Rb4Sr4AsPBi2 in I4mm
functional: optB88-vdW
remark: doubtful
hole mass (harmonic mean over directions): 0.815 m_e

Sb4Se3 in Pnma
functional: rVV10
hole mass (harmonic mean over directions): 0.350 m_e
shear modulus (Hill average): 7.09 GPa
Young's modulus (Hill average): 18.43 GPa
Poisson's ratio (Hill average): 0.300

Al2S2BrI in Pmm2
functional: DFT-LDA
hole mass (harmonic mean over directions): 0.456 m_e

CsRb3Te2 in P-4m2
functional: r2SCAN meta-GGA
hole mass (harmonic mean over directions): 2.204 m_e

Al2Cd2SiGeN6 in P1
functional: mBJ
hole mass (harmonic mean over directions): 1.711 m_e

In3Al2Ga2P7 in Imm2
functional: r2SCAN meta-GGA
hole mass (harmonic mean over directions): 0.258 m_e
highest zone-centre vibration of the computed cell: 434.4 cm⁻¹
energy of mixing from Ga2Al5P7 and Ga2In5P7 in the Imm2 structure: 1.939 meV/atom

CaAg2Se2 in P-3m1
functional: r2SCAN meta-GGA
hole mass (harmonic mean over directions): 0.630 m_e

TaZrScO6 in P42nm
functional: r²SCAN+rVV10
hole mass (harmonic mean over directions): 1.996 m_e

Ag3NaBr3I in Cm
functional: r²SCAN+D3(BJ)-ATM
hole mass (harmonic mean over directions): 0.833 m_e

GaSnAgF6 in P312
functional: DFT (PBEsol)
remark: doubtful
hole mass (harmonic mean over directions): 3.670 m_e

Ga4Ca2SO7 in R3m
functional: DFT (PBEsol)
hole mass (harmonic mean over directions): 0.822 m_e
shear modulus (Hill average): 30.48 GPa
Young's modulus (Hill average): 84.48 GPa
elastic constant C11: 185.2 GPa
elastic constant C12: 139.4 GPa

RbLiH2Cl4 in I422
functional: DFT (PBEsol)
remark: doubtful
hole mass (harmonic mean over directions): 1.267 m_e

BiPtLaO6 in P312
functional: r²SCAN+rVV10
hole mass (harmonic mean over directions): 1.991 m_e

Ga2LiNaS4 in I-4
functional: GAM
hole mass (harmonic mean over directions): 0.784 m_e

MgNiO2 in Pmmm
functional: r2SCAN meta-GGA
remark: doubtful
hole mass (harmonic mean over directions): 1.526 m_e

BeRbK3As2 in R3m
functional: r2SCAN meta-GGA
remark: doubtful
hole mass (harmonic mean over directions): 2.559 m_e